Relaxed structures from a DFT study of these cases:
- an O vacancy with added H near the interface of amorphous Al2O3 on amorphous SiO2
- an O vacancy near the interface of amorphous Al2O3 on amorphous SiO2

They can include metastable forms and reference structures, such as a clean host or a free molecule. Learned potentials proposed many of the starting structures, and made any amorphous part.

A periodic cell (Al52HO147Si35, charge +2, net moment 1 μB), relaxed in r2SCAN:
235
Lattice="11 0 0 0 11 0 0 0 24.3453" pbc="T T T"
Al 2.394 8.423 0.005
Al 5.359 1.028 0.09
Al 2.482 2.905 0.096
O 2.896 6.348 0.188
Si 7.145 7.442 0.205
O 4.195 8.731 0.33
O 1.025 1.962 0.37
Si 8.933 5.197 0.435
O 4.054 2.157 0.476
Al 6.022 4.816 0.544
O 2.365 10.321 0.573
Al 0.852 0.224 0.739
Al 10.516 2.839 0.864
O 6.071 6.566 1.124
O 9.461 1.552 1.213
O 7.674 4.383 1.151
Al 9.879 7.779 1.19
O 8.115 8.337 1.212
Al 3.829 10.057 1.551
O 5.15 0.217 1.715
O 2.615 3.687 1.746
O 9.537 6.08 1.709
O 1.877 8.02 1.667
Al 2.375 6.34 1.904
O 5.441 4.096 2.031
Al 4.164 2.95 2.132
O 10.889 3.576 2.445
O 0.628 10.879 2.51
Al 8.499 1.306 2.578
O 10.543 8.517 2.586
Al 5.42 6.82 2.818
Al 7.448 9.115 2.776
Al 1.28 9.203 2.847
O 7.51 10.861 2.801
Al 7.131 4.134 2.967
O 1.187 5.575 2.957
O 5.844 8.484 2.958
O 7.075 2.296 3.125
Al 10.299 5.18 3.061
O 3.081 9.893 3.143
Al 5.922 0.88 3.231
Al 1.513 3.725 3.157
O 3.688 6.469 3.17
O 4.364 1.992 3.605
O 8.732 4.425 3.742
O 6.317 5.64 3.84
Al 0.28 0.873 3.903
O 9.592 1.432 3.997
O 1.521 2.085 4.03
O 8.431 8.405 4.053
Al 10.224 7.976 4.289
O 2.774 4.08 4.392
O 10.237 6.24 4.507
O 0.993 8.548 4.497
Al 3.869 10.318 4.638
Al 3.058 5.747 4.737
O 5.55 10.879 4.684
Al 3.115 2.365 4.967
Al 9.352 2.438 5.425
Al 9.132 5.132 5.449
O 0.221 10.883 5.434
O 2.994 0.556 5.572
O 10.588 3.667 5.643
Al 6.184 5.998 5.603
O 3.56 8.835 5.587
Al 7.809 8.207 5.702
O 4.445 5.566 5.809
O 7.919 6.387 5.877
Al 1.899 8.335 5.94
O 8.172 3.609 6.059
O 2.034 6.582 6.118
O 6.034 7.744 6.101
O 7.936 10.019 6.099
Al 6.472 0.041 6.231
O 9.866 8.407 6.168
Al 9.661 10.428 6.385
Al 1.594 0.15 6.529
O 9.493 1.228 6.708
O 3.427 3.015 6.696
O 6.437 1.637 6.795
Al 4.697 8.56 6.878
O 6.147 4.706 7.231
O 9.853 5.539 7.235
Al 7.1 3.095 7.281
Al 4.284 4.529 7.312
O 1.667 9.529 7.323
O 5.587 9.996 7.269
Al 10.706 4.021 7.355
Al 10.022 7.243 7.533
O 1.24 1.423 7.685
O 1.375 4.266 7.766
Al 1.857 5.952 7.834
H 6.613 5.32 7.919
Al 2.41 2.818 8.241
O 10.037 10.402 8.167
Al 10.525 1.186 8.293
O 3.536 5.854 8.348
O 0.582 7.107 8.414
O 9.97 2.9 8.545
O 3.945 8.762 8.5
O 8.763 7.971 8.592
O 4.217 3.575 8.969
Al 2.39 9.408 9.003
Al 5.626 9.662 9.008
O 7.275 3.299 9.068
Al 8.841 9.651 9.23
Al 7.458 6.98 9.285
O 7.278 10.433 9.301
O 5.008 0.174 9.723
O 6.114 8.049 9.727
O 1.856 2.742 9.944
Al 8.849 3.051 9.906
Al 5.707 3.646 9.926
O 2.429 10.871 9.977
O 10.887 0.934 10.173
Al 3.64 5.38 10.19
O 1.722 5.486 10.168
Al 0.697 6.934 10.237
O 1.874 8.278 10.342
O 5.521 5.301 10.436
Al 6.615 0.679 10.477
O 8.403 1.417 10.637
Al 1.61 1.248 10.85
O 9.354 9.914 10.855
O 9.809 4.053 10.957
O 7.736 6.679 11.006
O 10.257 7.259 11.062
Al 4.008 10.84 11.132
Si 9.672 0.427 11.172
O 5.908 2.385 11.154
O 3.946 6.907 11.158
Al 1.451 3.965 11.286
Al 5.798 6.989 11.274
O 3.277 4.153 11.68
Si 2.891 8.033 11.673
O 3.683 9.356 11.94
O 5.883 10.908 11.922
Si 8.989 7.087 12.03
O 3.087 1.019 12.068
O 0.891 2.342 12.218
O 7.64 3.894 12.192
Si 9.204 4.31 12.461
O 0.85 4.976 12.594
O 9.995 0.724 12.704
Si 6.431 2.961 12.655
O 1.917 7.402 12.77
O 6.008 7.71 12.839
O 9.207 5.807 12.992
O 8.537 8.273 13.017
O 5.304 3.902 13.316
Si 3.682 4.051 13.285
Si 10.743 2.023 13.371
Si 6.114 0.225 13.504
O 6.892 1.675 13.513
O 9.756 3.271 13.531
Si 1.587 6.002 13.579
Si 3.236 1.124 13.718
Si 7.101 8.388 13.815
O 3.112 2.711 14.009
O 3.039 5.342 14.014
O 4.666 0.519 14.144
O 6.888 9.991 14.132
O 2.134 0.214 14.439
O 0.623 6.405 14.771
O 0.124 1.669 14.874
O 7.14 7.706 15.268
Si 1.073 0.593 15.622
O 0.271 10.323 16.145
Si 10.955 6.505 16.23
O 9.771 5.418 16.439
O 10.318 7.975 16.461
O 1.854 1.297 16.814
Si 6.89 7.827 16.868
O 5.402 7.277 17.191
O 1.14 6.247 17.279
Si 10.685 9.319 17.279
O 7.098 9.405 17.314
O 8.153 1.176 17.613
O 7.797 6.714 17.608
O 1.693 3.709 17.689
Si 8.835 5.495 17.775
O 3.193 8.277 17.881
O 8.184 3.996 17.962
O 9.452 9.981 18.057
Si 7.965 10.58 18.094
Si 1.868 2.185 18.151
O 3.437 5.652 18.239
Si 1.876 5.209 18.256
Si 4.226 7.081 18.255
O 0.718 8.968 18.449
Si 8.006 2.506 18.604
O 3.295 1.986 18.889
O 9.776 6.017 18.991
Si 2.222 8.966 18.967
O 0.741 1.633 19.207
O 6.518 2.273 19.235
O 2.677 10.476 19.203
O 7.292 10.758 19.571
O 1.154 5.22 19.716
O 4.733 7.248 19.807
Si 3.34 0.741 19.93
O 9.054 2.42 19.868
Si 6.34 0.945 20.168
O 4.843 0.386 20.268
Si 10.704 5.709 20.282
O 2.351 8.098 20.329
Si 0.79 1.319 20.819
Si 3.688 7.512 21.025
O 9.778 4.678 21.105
O 2.371 1.123 21.2
Si 9.615 3.108 21.238
O 10.937 0.053 21.336
O 0.009 6.837 21.363
O 0.106 2.562 21.584
O 6.649 1.366 21.672
O 3.389 6.201 21.907
O 4.313 8.63 22.018
O 9.863 8.919 22.197
O 8.627 2.812 22.483
Si 0.012 7.841 22.605
Si 10.063 10.464 22.582
O 8.64 0.191 22.785
Si 7.73 1.517 22.84
O 1.505 8.384 22.904
O 2.478 4.084 23.23
Si 3.436 5.367 23.28
Si 5.061 9.167 23.307
O 5.12 10.739 23.349
O 6.482 8.396 23.478
O 4.963 4.896 23.581
O 8.035 6.25 23.877
O 10.778 10.457 24.026
O 10.543 7.271 24.058
O 6.889 1.768 24.203
O 10.044 4.218 24.256

A periodic cell (Al52HO147Si35, charge +2, net moment 1 μB), relaxed in r2SCAN:
235
Lattice="11 0 0 0 11 0 0 0 24.3453" pbc="T T T"
Al 2.37 8.454 0.023
Al 5.343 1.033 0.087
Al 2.487 2.915 0.074
O 2.876 6.372 0.189
Si 7.135 7.473 0.229
O 1.028 1.972 0.346
O 4.174 8.748 0.336
Si 8.909 5.22 0.43
O 4.064 2.188 0.461
Al 5.999 4.857 0.559
O 2.348 10.342 0.594
Al 0.837 0.244 0.762
Al 10.521 2.871 0.804
O 9.438 1.59 1.084
O 7.651 4.395 1.142
O 6.064 6.592 1.149
Al 9.871 7.788 1.224
O 8.112 8.354 1.237
Al 3.814 10.06 1.57
O 5.117 0.237 1.712
O 2.619 3.707 1.715
O 9.497 6.083 1.725
O 1.867 8.05 1.692
Al 2.383 6.375 1.909
O 5.428 4.123 2.049
Al 4.155 2.967 2.126
Al 8.454 1.299 2.423
O 10.911 3.594 2.387
O 0.604 10.922 2.544
O 10.541 8.512 2.624
O 7.467 10.883 2.742
Al 7.424 9.139 2.792
O 1.181 5.597 2.936
Al 5.449 6.841 2.869
O 5.816 8.521 2.95
Al 1.253 9.24 2.875
Al 7.096 4.162 2.96
Al 10.321 5.188 3.036
O 7.076 2.309 3.139
Al 1.528 3.755 3.12
Al 5.89 0.889 3.232
O 3.707 6.483 3.165
O 3.059 9.897 3.151
O 4.346 2.002 3.594
O 8.777 4.28 3.692
O 9.546 1.498 3.823
Al 0.216 0.979 3.897
O 6.402 5.671 3.855
O 1.492 2.147 4.027
O 8.405 8.485 4.084
O 2.79 4.098 4.349
Al 10.184 8.02 4.349
O 10.186 6.247 4.463
O 0.935 8.711 4.572
Al 3.113 5.746 4.727
Al 3.827 10.307 4.655
O 5.506 10.891 4.679
Al 8.988 2.799 4.903
Al 3.095 2.38 4.959
O 0.013 0.181 5.544
O 2.893 0.538 5.537
Al 9.132 5.223 5.528
O 10.371 3.685 5.619
O 3.522 8.814 5.592
Al 6.283 5.915 5.7
O 4.499 5.525 5.765
Al 7.855 8.273 5.763
O 7.813 3.89 5.853
O 7.974 6.478 5.953
Al 1.86 8.329 5.969
O 2.025 6.562 6.062
O 6.049 7.723 6.093
O 9.835 8.299 6.167
O 7.893 10.103 6.159
Al 9.389 0.035 6.349
Al 6.362 0.102 6.256
O 8.695 1.647 6.334
Al 1.505 0.144 6.521
O 3.4 3.034 6.664
Al 4.693 8.499 6.846
O 6.102 1.675 6.88
Al 7.402 2.739 7.113
O 5.527 9.969 7.235
Al 10.655 3.914 7.326
Al 4.321 4.521 7.274
O 9.841 5.472 7.305
O 1.616 9.542 7.347
O 6.098 4.852 7.387
Al 10.002 7.206 7.528
O 1.34 1.391 7.743
O 1.321 4.191 7.739
Al 1.82 5.881 7.755
H 6.637 5.374 8.049
O 9.898 10.846 8.082
Al 2.474 2.822 8.258
O 3.476 5.794 8.309
O 0.594 7.065 8.372
O 9.995 2.756 8.55
O 3.94 8.695 8.478
O 8.837 8.081 8.593
Al 10.868 1.228 8.699
O 7.399 3.192 8.922
O 4.153 3.535 8.958
Al 2.42 9.385 9.006
Al 5.609 9.627 8.963
Al 8.849 9.789 9.111
O 7.257 10.473 9.202
Al 7.546 7.058 9.274
O 4.986 0.107 9.706
Al 5.788 3.628 9.67
O 6.149 8.056 9.716
O 1.785 2.649 9.954
Al 8.854 3.015 9.97
O 2.458 10.815 10.041
Al 3.644 5.279 10.145
O 1.704 5.419 10.177
Al 0.722 6.886 10.187
O 5.549 5.233 10.34
O 1.9 8.225 10.32
Al 6.603 0.669 10.393
O 0.009 0.784 10.396
O 8.476 1.338 10.652
O 9.353 9.855 10.771
O 10.097 3.906 10.934
Al 1.733 1.197 10.995
O 5.964 2.375 10.96
O 7.761 6.648 10.981
O 10.29 7.162 11.045
O 3.972 6.82 11.126
Al 5.824 6.934 11.216
Al 4.067 10.753 11.159
Si 9.673 0.322 11.261
Al 1.358 3.924 11.264
O 3.253 4.08 11.628
Si 2.92 7.951 11.643
O 7.853 3.744 11.84
O 3.717 9.265 11.946
O 5.909 10.907 11.875
Si 9.017 7.014 12.005
O 3.205 0.968 12.117
O 0.956 2.237 12.332
Si 6.53 2.973 12.424
Si 9.383 4.223 12.394
O 0.842 4.885 12.654
O 1.926 7.321 12.727
O 9.984 0.606 12.797
O 6.063 7.702 12.774
O 9.203 5.699 12.937
O 8.608 8.189 13.019
O 5.443 3.974 13.075
Si 3.795 4.043 13.182
Si 6.214 0.24 13.442
O 6.942 1.719 13.358
Si 10.764 1.916 13.429
O 9.754 3.163 13.518
Si 1.637 5.936 13.571
Si 3.381 1.121 13.766
Si 7.148 8.377 13.761
O 3.127 5.313 13.936
O 3.347 2.715 14.004
O 7.032 10.008 14.019
O 4.799 0.474 14.173
O 2.252 0.267 14.505
O 0.711 6.355 14.791
O 0.14 1.603 14.939
O 7.116 7.738 15.235
Si 1.157 0.581 15.675
Si 0.009 6.486 16.234
O 0.411 10.265 16.161
O 9.823 5.4 16.448
O 10.364 7.959 16.44
Si 6.908 7.839 16.844
O 1.887 1.312 16.875
O 5.426 7.297 17.203
O 1.175 6.257 17.305
Si 10.734 9.295 17.272
O 7.131 9.413 17.294
O 8.176 1.187 17.605
O 7.829 6.714 17.551
O 1.74 3.723 17.731
Si 8.863 5.498 17.768
O 3.222 8.314 17.906
O 8.208 4.001 17.973
O 9.492 9.999 17.997
Si 8 10.587 18.074
Si 1.902 2.204 18.209
Si 1.908 5.227 18.291
O 3.465 5.682 18.274
Si 4.253 7.113 18.274
O 0.722 8.936 18.48
Si 8.027 2.507 18.61
O 3.329 1.992 18.941
O 9.784 6.037 18.995
Si 2.228 8.971 18.995
O 6.541 2.262 19.245
O 0.773 1.662 19.265
O 2.65 10.488 19.259
O 7.333 10.753 19.558
O 1.164 5.238 19.739
O 4.764 7.278 19.823
O 9.074 2.405 19.873
Si 3.362 0.737 19.971
Si 6.367 0.925 20.167
O 4.871 0.351 20.256
Si 10.706 5.716 20.29
O 2.361 8.085 20.341
Si 0.822 1.327 20.872
Si 3.705 7.517 21.035
O 9.78 4.668 21.09
O 2.409 1.143 21.25
Si 9.617 3.102 21.247
O 10.992 0.044 21.385
O 10.995 6.829 21.392
O 0.1 2.554 21.632
O 6.66 1.336 21.678
O 3.398 6.205 21.906
O 4.314 8.636 22.029
O 9.861 8.921 22.212
O 8.608 2.822 22.481
Si 0.002 7.838 22.629
Si 10.083 10.46 22.61
O 8.667 0.202 22.782
Si 7.739 1.511 22.849
O 1.493 8.39 22.916
O 2.46 4.105 23.22
Si 3.419 5.387 23.288
Si 5.044 9.186 23.32
O 5.083 10.758 23.339
O 6.474 8.437 23.51
O 4.942 4.913 23.599
O 8.013 6.282 23.884
O 10.533 7.28 24.088
O 10.769 10.435 24.07
O 6.895 1.736 24.218
O 10.027 4.263 24.227

A periodic cell (Al52HO147Si35, charge +2, net moment 1 μB), relaxed in r2SCAN:
235
Lattice="11 0 0 0 11 0 0 0 24.3453" pbc="T T T"
Al 5.361 1.028 0.101
Al 2.483 2.903 0.081
O 2.873 6.354 0.157
Si 7.129 7.448 0.231
O 4.177 8.743 0.332
O 1.013 1.976 0.35
Si 8.917 5.2 0.446
O 4.05 2.152 0.484
Al 6.013 4.834 0.572
O 2.344 10.333 0.567
Al 0.827 0.24 0.722
Al 10.507 2.853 0.853
O 9.466 1.559 1.222
O 7.664 4.39 1.171
O 6.066 6.578 1.164
Al 9.868 7.787 1.18
O 8.104 8.344 1.227
Al 3.81 10.078 1.546
O 1.844 8.024 1.639
O 5.157 0.206 1.719
O 2.604 3.702 1.717
O 9.547 6.086 1.704
Al 2.372 6.352 1.873
O 5.432 4.099 2.045
Al 4.149 2.962 2.138
O 10.892 3.615 2.42
O 0.613 10.893 2.49
Al 8.496 1.316 2.586
O 10.513 8.537 2.573
Al 7.454 9.123 2.798
Al 1.261 9.22 2.812
O 7.509 10.868 2.809
Al 5.431 6.81 2.878
Al 7.114 4.14 2.999
O 1.224 5.596 3.002
O 5.866 8.473 3.032
O 7.07 2.301 3.139
Al 1.512 3.723 3.137
Al 10.291 5.194 3.07
O 3.684 6.49 3.111
O 3.084 9.898 3.14
Al 5.92 0.882 3.243
O 4.357 1.978 3.592
O 8.729 4.441 3.737
Al 0.275 0.869 3.899
O 6.294 5.606 3.901
O 9.592 1.434 4.001
O 1.514 2.085 4
O 8.429 8.429 4.09
O 2.801 4.069 4.336
Al 10.215 7.997 4.29
O 10.216 6.259 4.502
O 0.973 8.597 4.451
Al 2.971 5.771 4.637
Al 3.879 10.315 4.644
O 5.56 10.909 4.725
Al 3.101 2.364 4.944
Al 9.367 2.419 5.448
Al 9.1 5.145 5.441
O 0.232 10.892 5.435
O 2.993 0.561 5.558
O 10.619 3.64 5.631
O 3.524 8.84 5.596
Al 6.125 5.909 5.711
Al 7.713 8.182 5.697
O 4.306 5.685 5.765
O 7.899 6.393 5.9
Al 1.843 8.384 5.903
O 1.885 6.619 5.992
O 8.202 3.595 6.062
O 5.993 7.701 6.167
O 9.948 8.435 6.179
O 7.92 9.973 6.167
Al 6.472 0.034 6.298
Al 9.668 10.388 6.399
Al 1.6 0.178 6.525
O 9.515 1.196 6.714
O 3.352 3.021 6.658
Al 4.638 8.515 6.899
O 6.532 1.587 6.984
O 5.995 4.586 7.03
Al 7.011 3.184 7.231
Al 4.248 4.529 7.213
O 9.882 5.552 7.204
Al 10.694 4.016 7.332
O 1.654 9.554 7.328
O 5.514 9.976 7.267
Al 10.009 7.256 7.52
Al 1.778 5.991 7.643
O 1.249 1.421 7.712
O 1.345 4.312 7.794
Al 2.376 2.863 8.246
O 3.467 6.011 8.167
O 10.033 10.39 8.194
Al 10.525 1.172 8.287
O 0.582 7.102 8.421
O 10.038 2.892 8.55
O 8.759 7.971 8.599
O 3.9 8.758 8.554
O 3.982 3.632 8.943
O 7.464 3.583 8.994
Al 2.344 9.444 9.014
Al 5.589 9.653 9.002
H 7.261 4.56 9.056
Al 8.8 9.655 9.22
Al 7.476 6.941 9.278
O 7.231 10.432 9.285
O 4.957 0.176 9.72
O 6.114 8.019 9.694
Al 8.933 3.093 9.901
Al 3.607 5.902 9.921
O 1.807 2.746 9.974
O 2.4 10.888 10.024
O 10.85 0.937 10.192
Al 0.695 6.943 10.229
O 1.842 5.563 10.276
Al 6.572 0.714 10.414
O 1.802 8.347 10.398
Al 4.738 3.651 10.517
O 5.276 5.343 10.475
O 8.354 1.466 10.563
Al 1.563 1.25 10.879
O 9.271 9.941 10.862
O 9.896 4.042 10.996
O 7.692 6.671 11.041
O 10.237 7.231 11.043
O 3.943 7.174 11.117
Si 9.603 0.455 11.155
O 5.862 2.441 11.153
Al 3.984 10.869 11.158
Al 1.532 3.959 11.298
Al 5.795 7.038 11.285
Si 2.816 8.163 11.748
O 3.388 3.885 11.762
O 5.882 10.923 11.891
Si 8.979 7.071 12.031
O 3.129 1.099 12.087
O 3.544 9.496 12.108
O 7.704 3.881 12.192
O 0.899 2.298 12.27
Si 9.261 4.303 12.486
Si 6.502 2.95 12.647
O 0.951 4.931 12.625
O 9.889 0.777 12.689
O 1.932 7.4 12.83
O 5.989 7.746 12.854
O 9.249 5.805 12.997
O 8.541 8.254 13.024
Si 10.725 2 13.392
O 5.376 3.866 13.361
Si 3.749 3.97 13.402
Si 6.143 0.215 13.476
O 6.952 1.647 13.472
O 9.807 3.297 13.589
Si 1.649 5.978 13.608
Si 3.266 1.098 13.745
Si 7.11 8.389 13.823
O 3.127 5.328 13.995
O 4.71 0.509 14.145
O 6.923 9.995 14.115
O 3.165 2.67 14.158
O 2.155 0.18 14.436
O 0.686 6.33 14.811
O 0.094 1.577 14.877
O 7.14 7.701 15.271
Si 1.09 0.546 15.622
O 0.322 10.264 16.157
Si 10.983 6.463 16.254
O 9.795 5.381 16.448
O 10.34 7.935 16.454
O 1.865 1.288 16.794
Si 6.896 7.805 16.875
O 5.412 7.244 17.193
O 1.154 6.229 17.321
Si 10.699 9.276 17.284
O 7.099 9.382 17.325
O 8.166 1.151 17.609
O 7.814 6.69 17.595
O 1.715 3.692 17.688
Si 8.846 5.467 17.777
O 3.196 8.244 17.872
O 8.187 3.972 17.955
O 9.46 9.95 18.038
Si 1.88 2.164 18.14
Si 7.975 10.558 18.096
Si 1.891 5.181 18.287
O 3.451 5.629 18.273
Si 4.238 7.061 18.264
O 0.716 8.925 18.468
Si 8.013 2.482 18.6
O 3.305 1.958 18.88
O 9.783 5.991 18.994
Si 2.229 8.937 18.96
O 0.747 1.609 19.184
O 6.52 2.247 19.219
O 2.686 10.45 19.172
O 7.307 10.742 19.575
O 1.153 5.174 19.737
O 4.756 7.257 19.806
Si 3.345 0.708 19.916
O 9.059 2.403 19.863
Si 6.343 0.927 20.163
O 4.849 0.356 20.256
Si 10.704 5.682 20.293
O 2.367 8.08 20.325
Si 0.79 1.305 20.798
Si 3.708 7.508 21.026
O 9.761 4.662 21.112
O 2.367 1.081 21.18
Si 9.626 3.087 21.234
O 10.902 0.064 21.312
O 0.016 6.816 21.364
O 0.133 2.569 21.552
O 6.644 1.371 21.661
O 3.412 6.189 21.891
O 4.316 8.631 22.022
O 9.866 8.91 22.162
O 8.66 2.76 22.485
Si 0.011 7.838 22.591
Si 10.045 10.454 22.56
O 8.604 0.144 22.773
Si 7.726 1.491 22.835
O 1.501 8.393 22.882
O 2.497 4.073 23.206
Si 3.442 5.365 23.271
Si 5.053 9.174 23.316
O 5.111 10.746 23.349
O 6.47 8.399 23.498
O 4.967 4.912 23.598
O 8.018 6.259 23.896
O 10.533 7.287 24.046
O 10.769 10.466 23.997
O 6.894 1.755 24.199
O 10.018 4.224 24.242
Al 2.379 8.439 24.335

A periodic cell (Al52HO147Si35, net moment 1 μB), relaxed in r2SCAN:
235
Lattice="11 0 0 0 11 0 0 0 24.3453" pbc="T T T"
Al 5.434 1.047 0.091
Al 2.493 2.841 0.065
O 0.944 2.017 0.231
O 3.994 8.93 0.247
O 3.039 6.105 0.32
Si 7.072 7.465 0.269
O 4.106 2.148 0.442
Si 8.852 5.229 0.457
Al 5.959 4.844 0.599
O 2.21 10.593 0.629
Al 10.519 2.912 0.839
Al 0.514 0.387 0.855
O 7.618 4.404 1.172
O 6.015 6.579 1.186
Al 9.857 7.788 1.187
O 8.094 8.356 1.219
O 9.691 1.428 1.26
O 1.828 8.128 1.55
Al 3.73 10.235 1.542
O 5.176 0.232 1.701
O 2.56 3.503 1.741
O 9.505 6.097 1.7
Al 2.378 6.459 1.876
Al 4.146 2.908 2.139
O 5.392 4.085 2.055
O 10.87 3.598 2.424
Al 8.568 1.295 2.596
O 10.531 8.521 2.573
O 0.549 10.902 2.592
Al 7.465 9.12 2.814
Al 1.25 9.242 2.844
O 7.554 10.865 2.774
O 1.191 5.594 2.864
Al 5.395 6.825 2.924
O 7.115 2.294 3.047
Al 7.101 4.145 3.018
O 5.877 8.475 2.993
Al 1.515 3.746 3.149
Al 10.282 5.194 3.05
O 3.055 9.947 3.128
Al 5.955 0.885 3.247
O 3.636 6.58 3.186
O 4.389 1.971 3.612
O 8.719 4.448 3.73
O 6.258 5.59 3.897
Al 0.292 0.903 4.004
O 9.599 1.453 4.038
O 1.535 2.115 4.042
O 8.46 8.411 4.068
O 2.81 4.126 4.343
Al 10.242 7.977 4.307
O 10.265 6.239 4.476
O 1.01 8.55 4.456
Al 3.879 10.314 4.644
O 5.576 10.826 4.644
Al 3.008 5.812 4.737
Al 3.126 2.395 4.982
Al 9.352 2.419 5.512
Al 9.159 5.14 5.463
O 0.276 10.873 5.474
O 3.018 0.566 5.567
O 10.652 3.621 5.608
O 3.539 8.823 5.556
Al 6.178 5.893 5.732
Al 7.784 8.16 5.7
O 4.34 5.791 5.838
O 7.942 6.378 5.826
Al 1.867 8.359 5.938
O 1.919 6.605 6.093
O 6.058 7.71 6.111
O 7.978 9.954 6.127
O 8.291 3.655 6.152
O 9.971 8.412 6.172
Al 6.515 10.984 6.214
Al 9.705 10.388 6.439
O 6.681 1.625 6.517
Al 1.648 0.162 6.574
O 9.568 1.19 6.743
O 3.397 3.038 6.678
Al 4.683 8.489 6.845
O 5.981 4.483 6.913
Al 7.044 3.131 7.24
O 9.967 5.579 7.163
O 5.545 9.97 7.212
Al 10.743 4.023 7.319
Al 4.267 4.576 7.257
O 1.686 9.53 7.332
Al 10.059 7.265 7.558
O 1.292 1.423 7.725
O 1.396 4.284 7.773
Al 1.849 5.975 7.809
O 10.077 10.392 8.212
Al 10.569 1.187 8.328
Al 2.44 2.86 8.28
O 3.514 5.907 8.327
H 7.357 5.863 8.258
O 10.068 2.918 8.545
O 0.607 7.122 8.454
O 3.94 8.694 8.464
O 8.823 8.012 8.615
O 7.396 3.522 8.996
O 4.104 3.666 8.994
Al 2.41 9.366 9.013
Al 5.62 9.604 8.97
Al 8.819 9.686 9.24
O 7.243 10.435 9.213
Al 7.514 6.995 9.275
O 4.89 0.059 9.641
O 6.136 8.023 9.72
Al 8.881 3.114 9.84
Al 5.753 3.595 9.796
O 1.847 2.724 9.974
O 2.371 10.813 10.006
Al 3.677 5.324 10.142
Al 6.493 0.835 10.212
O 10.874 0.933 10.202
O 1.735 5.454 10.209
Al 0.73 6.91 10.259
O 5.534 5.255 10.409
O 1.916 8.242 10.371
O 8.399 1.494 10.567
Al 1.592 1.218 10.85
O 9.271 9.968 10.88
O 9.787 4.053 10.998
O 7.782 6.674 11.004
O 10.305 7.289 11.093
Al 4.01 10.799 11.12
Si 9.598 0.488 11.161
O 5.862 2.514 11.209
O 3.971 6.862 11.155
Al 5.823 6.916 11.228
Al 1.48 3.949 11.311
O 3.28 4.13 11.736
Si 2.942 7.995 11.683
O 5.865 0.01 11.793
O 3.079 0.996 12.042
Si 9.018 7.089 12.029
O 3.712 9.328 11.974
O 0.894 2.318 12.246
O 7.627 3.982 12.352
Si 9.203 4.326 12.5
O 0.866 4.957 12.627
O 9.915 0.777 12.705
Si 6.408 3.019 12.682
O 1.98 7.379 12.808
O 6.021 7.652 12.807
O 9.271 5.833 13.013
O 8.551 8.265 13.03
Si 3.682 4.024 13.325
Si 6.116 0.253 13.379
Si 10.725 2.03 13.37
O 5.294 3.917 13.439
O 6.878 1.696 13.505
O 9.795 3.31 13.584
Si 1.616 5.982 13.59
Si 3.244 1.093 13.678
Si 7.087 8.388 13.756
O 3.106 2.665 14.031
O 6.865 9.996 14.011
O 4.673 0.479 14.082
O 3.028 5.296 14.091
O 2.143 0.164 14.401
O 0.656 6.42 14.787
O 0.117 1.624 14.87
O 7.095 7.752 15.251
Si 1.091 0.552 15.572
O 0.291 10.289 16.135
Si 10.996 6.474 16.235
O 9.806 5.392 16.443
O 10.363 7.937 16.521
O 1.902 1.235 16.768
Si 6.884 7.812 16.847
O 5.421 7.218 17.23
O 1.163 6.17 17.297
Si 10.715 9.31 17.284
O 7.092 9.383 17.338
O 8.168 1.154 17.588
O 7.825 6.707 17.567
O 1.671 3.616 17.729
Si 8.856 5.487 17.76
O 8.207 3.984 17.949
O 3.163 8.135 17.863
O 9.464 9.96 18.048
Si 1.887 2.079 18.124
Si 7.979 10.561 18.082
Si 1.883 5.123 18.271
O 3.455 5.541 18.264
Si 4.231 6.982 18.272
O 0.75 9.018 18.475
Si 8.04 2.489 18.572
O 3.312 1.915 18.882
O 9.772 5.999 19.005
Si 2.262 8.898 18.954
O 0.781 1.43 19.153
O 6.553 2.273 19.214
O 2.867 10.362 19.15
O 7.33 10.763 19.571
O 1.145 5.157 19.723
O 9.1 2.379 19.825
O 4.716 7.181 19.826
Si 3.398 0.663 19.911
Si 6.396 0.962 20.169
O 4.904 0.417 20.317
Si 10.699 5.651 20.288
O 2.349 8.046 20.329
Si 0.831 1.247 20.784
O 9.746 4.624 21.097
Si 3.691 7.495 21.058
O 2.393 0.968 21.169
Si 9.709 3.04 21.189
O 10.887 0.107 21.419
O 0.26 2.615 21.404
O 0.033 6.749 21.391
O 6.755 1.423 21.649
O 4.324 8.696 21.949
O 3.412 6.229 21.997
O 9.89 8.87 22.115
O 8.876 2.59 22.495
Si 0.016 7.797 22.591
Si 10.043 10.386 22.61
O 8.579 0.017 22.84
Si 7.81 1.431 22.846
O 1.494 8.409 22.854
O 2.578 3.997 23.17
Si 3.508 5.301 23.324
Si 4.989 9.234 23.289
O 5.167 10.803 23.293
O 5.069 4.852 23.514
O 6.359 8.408 23.564
O 7.976 6.3 23.904
O 10.533 7.285 24.049
O 10.767 10.329 24.059
O 7.001 1.728 24.212
O 9.933 4.237 24.236
Al 2.166 8.897 24.324
